crystal; space group; case; method; remark; result
CH2CHCHCH2 adsorbed on Rh(100); -; -; rev-vdW-DF2; this method missed its lab check on binding energies; "harmonic free energy of adsorption at 10 Pa (200 °C) -1.38 eV; harmonic free energy of adsorption at 10 Pa (300 °C) -1.10 eV; harmonic free energy of adsorption at 10 Pa (400 °C) -0.83 eV"
IrSi; Pnma; MnP-type structure, axes b < a < c, in tension along [010], other stresses relaxed; r2SCAN; -; "true tensile stress (at 1% tensile strain) 0.78 GPa; true tensile stress (at 2.5% tensile strain) 1.42 GPa; true tensile stress (at 5% tensile strain) 2.42 GPa; true tensile stress (at 7.5% tensile strain) 4.17 GPa; true tensile stress (at 10% tensile strain) 6.56 GPa; true tensile stress (at 12.5% tensile strain) 9.14 GPa"
amorphous Al2O3 with 7.2 F per nm²; -; "surface Al atom (bonded to F and 3 O; 1.6 Å below the adsorbate-free surface's top heavy atom) beside intact adsorbed AlMe2(OiPr), coverage 0.90 per nm²"; r2SCAN ΔSCF on r2SCAN+rVV10 geometries; "its lab check passed, but had no case like this; one small patch, and a learned potential made the glass; the surface is metastable, as it has a lower form; a bond of the surface opens"; "core-level Al 2p3/2 binding-energy shift (relative to the substrate's own line) -0.12 eV; initial-state part of the Al 2p3/2 shift (relative to the substrate's own line) -0.49 eV; final-state (screening) part of the Al 2p3/2 shift (relative to the substrate's own line) 0.37 eV"
monoclinic O2Zr; P2_1/c; arsenic-for-oxygen substitution, on the O site with 4 Zr neighbours at a mean 2.21 Å, net spin 0 μB at charge +3 and 1 μB at charge +2, in a metastable form at charge +2; DD-r2SCAN; "it has rearranged away from the named sites; one charge is never the lowest (negative U); the host also self-traps holes; such values missed their lab check"; vertical emission energy if radiative (hole capture at charge +2) 3.85 eV
precursor complex in the gas-phase ligand metathesis of WBr5 with Al(CH3)3 giving W(CH3)Br4 and Al(CH3)2Br; -; doublet; ωB97X-D3(BJ); -; "Al-Br distance (bond that the reaction forms) 2.71 Å; Al-Br Mayer bond order (bond that the reaction forms) 0.28"
amorphous HfO2 film on amorphous InGa3Zn2O8; -; "O atom (bonded to 1 H at 1.00 Å and 3 Hf at 2.17 to 2.31 Å; bonded to the added H; 3.3 Å into the amorphous HfO2 from the interface) at an O vacancy with added 2 H (charge +4; 1.0 Å into the amorphous HfO2 from the interface) in a stack"; PBEsol ΔSCF on HSE06 geometries; "atoms' shifts narrowly missed their lab check; one small model of the interface; includes a wider rearrangement of the stack; the passivant doesn't stay bonded at the defect"; "core-level O 1s binding-energy shift (relative to the mean line inside the amorphous HfO2 without the defect) 1.81 eV; initial-state part of the O 1s shift (relative to the mean line inside the amorphous HfO2 without the defect) 1.23 eV; final-state (screening) part of the O 1s shift (relative to the mean line inside the amorphous HfO2 without the defect) 0.58 eV"
a-InGaO (In:Ga = 2:1); -; O atom (bonded to 2 In and 1 Ga at 1.85 to 2.16 Å), defect-free, quenched sample 6; LAK on r2SCAN geometries; "such values missed their lab check; a learned potential made the glass"; quadrupole coupling C_Q of ¹⁷O 4.31 MHz
SiO2 on Si0.5Ge0.5(001) strained to Si; -; Si dangling bond (backed by two Si and one Ge, a model of the Pb1 centre) near the interface, 1.0 Å into the Si0.5Ge0.5 from interface 1, total charge -1, reaction: Si-H → bare Si + H in a nearby bond; HSE06; "one path at one site in one model; the bonds that change differ from those named; this method missed its lab check"; "energy of the transition state relative to the neutral passivated site alone and an electron at the conduction edge of Si0.5Ge0.5 2.38 eV; energy of the final state relative to the neutral passivated site alone and an electron at the conduction edge of Si0.5Ge0.5 2.07 eV"
alpha-quartz GeO2; P3_121; aluminum-for-germanium substitution next to a hydrogen interstitial defect, charge +1, spin 1/2, about C1 symmetry, nucleus: Al with 4 O at 1.69 to 1.82 Å, part of the defect, 1.82 Å from the atom with the most spin; HSE06; "HSE06, which gave the structure, may spread the hole too far; the isotropic part lacks core polarization"; "isotropic ²⁷Al hyperfine coupling a -29.4 MHz; axial ²⁷Al hyperfine coupling b (A∥ = a + 2b) 1.02 MHz"
HfO4Zr; P-1; silver-for-zirconium substitution, an ordered alloy, in the growth that favours it most, with chemical potentials relative to the elements of 0 eV for Ag and -9.04 eV for Zr; r2SCAN with HSE06 band edges; not checked against measurements; "formation energy with Fermi level at valence band top (charge +1) 3.01 eV; formation energy with Fermi level at valence band top (charge 0) 4.25 eV; formation energy with Fermi level at valence band top (charge -1) 5.36 eV; formation energy with Fermi level at valence band top (charge -2) 7.60 eV; formation energy with Fermi level at valence band top (charge -3) 10.61 eV; formation energy with Fermi level in mid gap 2.22 eV"
NV2; P-31m; osmium diffusion by exchange with a vacancy, on V's site, paired with a vacancy of V; optB86b-vdW on r2SCAN geometries; "not checked against measurements; activation energies built on it missed their lab check"; "migration barrier (within the (001) plane) 2.91 eV; upper bound on the migration barrier (in all three dimensions) 4.04 eV; top of the highest hop in which the guest moves (above the lowest guest-vacancy pair) 2.91 eV"
Cu; Fm-3m; adsorbed Br* on the (111) facet, unreconstructed, with the B step (close-packed, with a triangular microfacet), on the vicinal (332) surface with terraces 11.7 Å wide, one Br per 7.6 Å of step, with Br in the terrace's middle, bonded to 1 Cu of the terrace; PBEsol; -; "height above the unrelaxed terrace 2.25 Å; shortest Br-Cu distance 2.30 Å"
HfO4Si; I4_1/amd; phosphorus-for-silicon substitution next to a titanium-for-hafnium substitution, charge 0, spin 1/2, about C2v symmetry, nucleus: O with 1 P at 1.52 Å, 1 Hf at 2.16 Å and 1 Ti at 2.62 Å, 2.62 Å from the atom with the most spin, mean of 2 alike; r2SCAN on HSE06 geometries; -; "quadrupole coupling eQVzz/h of ¹⁷O -5.75 MHz; net spin on the atom (in its Voronoi cell) 0.011 electrons"
zinc-blende GeSi; -; tin-for-germanium substitution next to the silicon vacancy, an ordered alloy, in its lowest form at each charge; HSE06; not checked against measurements; "transition level above valence band (-1/-2) 0.66 eV; pressure coefficient of the transition level's height above the valence band (-1/-2) -6 meV/GPa; pressure coefficient of the transition level's depth below the conduction band (-1/-2) -11 meV/GPa"
gaseous ZrF4(NHMe2); -; name: (dimethylamine)tetrafluorozirconium; G0W0@ωB97X-D3(BJ)//ωB97X-D3(BJ); not checked against measurements; "binding energy of occupied level 7 (counted from the highest, with levels of like energy grouped) 15.0 eV; binding energy of occupied level 8 (counted from the highest, with levels of like energy grouped) 15.0 eV; binding energy of occupied level 9 (counted from the highest, with levels of like energy grouped) 15.2 eV; binding energy of occupied level 10 (counted from the highest, with levels of like energy grouped) 15.6 eV; binding energy of occupied level 11 (counted from the highest, with levels of like energy grouped) 16.5 eV; binding energy of occupied level 12 (counted from the highest, with levels of like energy grouped) 17.1 eV"
NbP; I4_1md; freestanding 0.67-nm-thick (100)-oriented thin film, 4 atomic layers, with 2.6 N atoms/nm² adsorbed in an ordered layer on the top face; PBEsol on rescaled r2SCAN geometries; this method missed its lab check on elements' work functions; work function (mean of the top and bottom faces) 4.86 eV
polar orthorhombic (Pca21) HfO2 with uncompensated vacancies on 3.12% of the O sites; -; (001) film at +2% biaxial strain, Hf32O62 cell, uniform polarization reversal with the polar and spacer layers swapping roles; PBEsol; not checked against measurements; "switching barrier 32.1 meV per formula unit; energy of the reversed state relative to the start, with the dopants left in place 16.4 meV per formula unit; spontaneous polarization (half the charge switched along c) 48.4 μC/cm²"
anatase-phase TiO2 in which 1 Y and 1 V replace Ti atoms in a cell of 16 formula units; -; lowest arrangement found, stress-free, space group P1; r2SCAN+rVV10; not checked against measurements; largest displacement of O from its ideal site 0.63 Å
one vanadium atom on an unsupported 1T-phase PtS2 monolayer with one sulfur vacancy on the upper side; -; at the transition state for passing through; r2SCAN+rVV10; -; "height above the sheet's mid-plane 0.34 Å; Bader charge of V 1.39 e; Hirshfeld moment of V 1.24 μB; net spin moment 1 μB; shortest V-Pt distance 2.27 Å; shortest V-S distance 2.40 Å"
bare wurtzite ZnO(10-10); -; reaction GaMe3 → GaMe2* + Me* (dissociative adsorption), 1.34 nm² cell; RPBE//r2SCAN+rVV10; not checked against measurements; "adsorption energy before reaction (negative if bound) -0.48 eV; reaction energy (from the separated reactants to the product) -0.46 eV"
initially bare Nb(110), after adsorbing 3.3 H per nm²; -; reaction 1/2 H2(g) → H(surface), 0.92 nm² cell; rev-vdW-DF2//r2SCAN+rVV10; r2SCAN+rVV10 missed its lab check; "mean reaction energy (from zero up to this coverage) -0.95 eV; mean reaction energy (from 1.1 per nm² up to this coverage) -0.95 eV"
rutile SnO2; P42/mnm; Mn migration by the interstitial mechanism, path: the lowest for long-range travel along one line, charge +2; DD-r2SCAN; not checked against measurements; "migration barrier 0.19 eV; migration volume (positive if pressure raises the barrier) 0.6 Å³"
O4SnZn2; P4_122; scandium-for-tin substitution; r2SCAN; -; "unpaired electrons (charge +1) 0.0; unpaired electrons (charge 0) 1; unpaired electrons (charge -1) 0.0"
gaseous NbF4(NEtMe)⁻; -; doublet, anion of: (ethylmethylamido)tetrafluoroniobium; ωB97X-D3(BJ); -; zero-point energy 3.221 eV